First-principles data

Rb3BeF5 (P-43m)
functional: DFT (PBE)
density: 3.27 g/cc
energy relative to competing phases: 24 meV per atom
cohesive energy of the solid: 4.26 eV/atom

Ca₃Cr₂O₅ (Immm)
functional: r2SCAN meta-GGA
V/N: 12.4 Å³ per atom

Na₃CuC₄ (R32)
functional: DD-r2SCANH with spin-orbit coupling
theoretical electronic band gap: 5.52 eV

BeMn(OH)4 (P21)
functional: DFT (PBE)
V/N: 9.6 Å³ per atom